Formula; Theory; Relative total energy (Cc phase taken as zero) [meV atom⁻¹]
cassiterite (SnO2); r²SCAN; -475.3